Calculated properties

formula & space group & case & method & remark & result \\
\hline
Ru$_{2}$Al$_{3}$ & I4/mmm & La diffusion by exchange with a vacancy, occupying the Ru lattice site, associated with a missing Ru atom & RPBE on r²SCAN geometries & not checked against measurements; activation energies built on it missed their lab check & migration barrier (within the (001) plane) 3.76 eV; upper bound on the migration barrier (in all three dimensions) 7.63 eV; top of the highest hop in which the guest moves (above the lowest guest-vacancy pair) 3.76 eV \\
MoC & P-6m2 & Na migration by the vacancy mechanism, on Mo's site, paired with a vacancy of Mo & r²SCAN & not checked against measurements; activation energies built on it missed their lab check & migration barrier (within the (001) plane) 3.39 eV; upper bound on the migration barrier (in all three dimensions) 3.76 eV; top of the highest hop in which the guest moves (above the lowest guest-vacancy pair) 1.22 eV \\
hafnium carbide & Fm$\bar{3}$m & Rh diffusion by exchange with a vacancy, occupying the C lattice site, associated with a missing C atom & r²SCAN & not checked against measurements; activation energies built on it missed their lab check & migration barrier (in all three dimensions) 3.30 eV; top of the highest hop in which the guest moves (above the lowest guest-vacancy pair) 1.16 eV \\
niobium disilicide & P6$_{2}$22 & Mn diffusion by exchange with a vacancy, occupying the Nb lattice site, associated with a missing Nb atom & PBEsol on r²SCAN geometries & not checked against measurements; an upper bound; a lower path may be missing; activation energies built on it missed their lab check & migration barrier (in all three dimensions) 4.97 eV; top of the highest hop in which the guest moves (above the lowest guest-vacancy pair) 4.52 eV \\
niobium trialuminide & I4/mmm & Au diffusion by exchange with a vacancy, occupying the Al lattice site, associated with a missing Al atom & RPBE on r²SCAN geometries & not checked against measurements; activation energies built on it missed their lab check & migration barrier (within the (001) plane) 1.47 eV; upper bound on the migration barrier (in all three dimensions) 1.67 eV; top of the highest hop in which the guest moves (above the lowest guest-vacancy pair) 1.47 eV \\
tungsten carbide & P$\bar{6}$m2 & Ge diffusion by exchange with a vacancy, occupying the C lattice site, associated with a missing C atom & optB86b-vdW on r²SCAN geometries & not checked against measurements; activation energies built on it missed their lab check & migration barrier (within the (001) plane) 3.56 eV; upper bound on the migration barrier (in all three dimensions) 5.92 eV; top of the highest hop in which the guest moves (above the lowest guest-vacancy pair) 3.05 eV \\
divanadium nitride & P$\bar{3}$1m & Mn interstitial migration & optB86b-vdW on r²SCAN geometries & not checked against measurements; a lower path may be missing & migration barrier (within the (001) plane) 1.29 eV; upper bound on the migration barrier (in all three dimensions) 1.75 eV; solution energy at the highest saddle (against bulk Mn) 4.85 eV \\
diffusion of the pair of substitutional Co and a vacancy on Si sites along the (114)[1-10] symmetric tilt grain boundary in C11b WSi2 & - & - & RPBE & not checked against measurements & migration barrier (along [1-10]) 2.19 eV; migration barrier (along [22-1]) 4.08 eV; migration barrier in the easiest direction minus the bulk's 1.81 eV; migration barrier in the easiest direction minus the bulk's, plus the segregation energy -2.32 eV \\
dimolybdenum nitride & I4$_{1}$/amd & Pd interstitial migration & optB86b-vdW on r²SCAN geometries & not checked against measurements; the host's order may not be its lowest; the perfect host can distort, which makes this less sure; a lower, disordered structure isn't counted & migration barrier (within the (001) plane) 2.20 eV; migration barrier (in all three dimensions) 2.20 eV; solution energy at the highest saddle (against bulk Pd) 6.22 eV \\
diffusion of the pair of substitutional Cl and a vacancy on Al sites in bulk CsCl-type RhAl & - & - & r²SCAN & not checked against measurements & migration barrier 2.28 eV \\
diffusion of the interstitial Al along the Σ13 (510)[001] symmetric tilt grain boundary in rock-salt TiN & - & - & PBEsol & not checked against measurements; a path might leave an antisite behind & migration barrier (along [1-50]) 7.57 eV; migration barrier in the easiest direction minus the bulk's -1.33 eV; migration barrier in the easiest direction minus the bulk's, plus the segregation energy -9.82 eV \\
RuAl & Pm-3m & Ir migration by the vacancy mechanism, on Ru's site, paired with a vacancy of Ru & PBEsol on r²SCAN geometries & not checked against measurements; activation energies built on it missed their lab check & migration barrier (in all three dimensions) 2.73 eV; top of the highest hop in which the guest moves (above the lowest guest-vacancy pair) 2.73 eV \\
vanadium nitride & P$\bar{6}$m2 & Mn interstitial migration & PBEsol on r²SCAN geometries & not checked against measurements; a lower path may be missing & migration barrier (along [001]) 1.77 eV; upper bound on the migration barrier (in all three dimensions) 2.26 eV; solution energy at the highest saddle (against bulk Mn) 9.56 eV \\
diffusion of the pair of substitutional Cu and a vacancy on Ni sites along the Σ5 (210)[001] symmetric tilt grain boundary in CsCl-type NiAl & - & - & RPBE & not checked against measurements; a lower path may exist & migration barrier (along [001]) 1.67 eV; migration barrier (along [1-20]) 1.96 eV; migration barrier in the easiest direction minus the bulk's -0.74 eV; migration barrier in the easiest direction minus the bulk's, plus the segregation energy -1.07 eV \\
zirconium & P6$_{3}$/mmc & Au diffusion by exchange with a vacancy, occupying the Zr lattice site, associated with a missing Zr atom & r²SCAN & not checked against measurements & migration barrier (within the (001) plane) 0.91 eV; upper bound on the migration barrier (in all three dimensions) 1.05 eV; top of the highest hop in which the guest moves (above the lowest guest-vacancy pair) 0.91 eV; solute-vacancy binding energy (positive if they attract) 0.15 eV \\
TaN & P-62m & Ru migration by the interstitial mechanism & r²SCAN & not checked against measurements & migration barrier (along [001]) 2.49 eV; migration barrier (in all three dimensions) 2.92 eV \\
diffusion of the pair of substitutional Sn and a vacancy on Si sites along the Σ11 (113)[1-10] symmetric tilt grain boundary in fluorite NiSi2 & - & - & PBEsol & not checked against measurements & migration barrier (along [1-10]) 2.02 eV; migration barrier (along [33-2]) 2.94 eV; migration barrier in the easiest direction minus the bulk's 0.67 eV; migration barrier in the easiest direction minus the bulk's, plus the segregation energy -0.86 eV \\
titanium monosilicide & Pnma & Zn diffusion by exchange with a vacancy, on the Si site, paired with a V_Si, axes b < c < a & PBEsol on r²SCAN geometries & not checked against measurements; activation energies built on it missed their lab check & migration barrier (along [100]) 2.91 eV; upper bound on the migration barrier (in all three dimensions) 2.99 eV; top of the highest hop in which the guest moves (above the lowest guest-vacancy pair) 2.77 eV \\
cubic boron arsenide & - & Mn interstitial migration, path: the lowest for long-range travel, charge +1 & r²SCAN & not checked against measurements & migration barrier 1.56 eV; migration volume (positive if pressure raises the barrier) 5.8 Å³; slope of the migration barrier with tensile biaxial strain in the (001) plane (minimum over orientations) -83 meV/%; slope of the migration barrier with tensile biaxial strain in the (001) plane (maximum over orientations) -74 meV/%; slope of the migration barrier with tensile strain under uniaxial stress along [110] (minimum over orientations) -121 meV/%; slope of the migration barrier with tensile strain under uniaxial stress along [110] (maximum over orientations) 39 meV/% \\
diffusion of the interstitial C in bulk C54 TiSi2 & - & - & r²SCAN+rVV10 & the same calculation in r2SCAN missed its lab check & migration barrier 0.99 eV \\
quartz-type germanium dioxide & - & Cu interstitial migration, path: the lowest for long-range travel along one line, charge +2 & HSE06 & not checked against measurements & migration barrier 0.14 eV \\
trinickel silicide & Pm$\bar{3}$m & Ta interstitial migration & r²SCAN & not checked against measurements; a lower, disordered structure isn't counted & migration barrier (in all three dimensions) 2.16 eV; solution energy at the highest saddle (against bulk Ta) 6.27 eV \\
diffusion of the Si vacancy along the coincidence interface of B20 CoSi(001) with Ta-terminated WC-type TaN(0001) & - & matched at 8:21 surface cells, rotated by 0°, TaN strained by -0.5% and -1.5% & r²SCAN & this method missed its lab check; an idealized interface; the host has moments that may be an artifact; not relaxed in its magnetic state; r2SCAN probably overstates its magnetism; the interface was relaxed in a higher electronic state & migration barrier (along [100]) 2.02 eV; migration barrier (along [010]) 2.02 eV; migration barrier in the easiest direction minus the bulk's 0.95 eV; migration barrier in the easiest direction minus the bulk's, plus the segregation energy -0.58 eV \\
molybdenum phosphide & P$\bar{6}$m2 & Sn interstitial migration & r²SCAN & not checked against measurements & migration barrier (within the (001) plane) 3.11 eV; migration barrier (in all three dimensions) 3.26 eV; solution energy at the highest saddle (against bulk Sn) 10.74 eV; energy of the true interstitial above the lowest form, where it takes a host atom's site 2.91 eV; migration barrier as a true interstitial, never resting on a host atom's site 0.36 eV \\